When beta-Ti3Au [Pm-3n] is calculated with r²SCAN+rVV10, the spin moment of Ti is 0.27 μB.
We ran vdW-DF3-opt2 on Pd2TiIn [Fm-3m] and found that its spin moment of Ti is 0.00 μB.
When B19 TiPt is calculated with r2SCAN, the spin moment of Ti is 0.33 μB.
When trigonal titanium dibromide (TiBr2) [P-3m1] is calculated with r2SCAN, the spin moment of Ti is 1.53 μB.
When A15 Ti3Ir is calculated with SCAN, the spin moment of Ti is 0.36 μB.
We ran PBEsol on Ti4O7 [P-1] and found that its spin moment of Ti is 0.21 μB.
When CdI2-type titanium dichloride [P-3m1] is calculated with HSEsol, the spin moment of Ti is 1.47 μB.
We ran r²SCAN+D3 on B2 TiCo and found that its spin moment of Ti is 0.24 μB and its spin moment of Co is 1.37 μB.
When Ti5Ge3 [P63/mcm] is calculated with HSE06+D3, the spin moment of Ti is 0.00 μB.
We ran r²SCANh on Ti5Si3 [P63/mcm] and found that its spin moment of Ti is 0.00 μB.
We ran HSE06 on B19 TiPd and found that its spin moment of Ti is 0.95 μB.
We ran PBE on TiFe [Pm-3m] and found that its spin moment of Ti is 0.00 μB and its spin moment of Fe is 0.00 μB.
When tetragonal TiAu2 [I4/mmm] is calculated with LAK, the spin moment of Ti is 0.78 μB.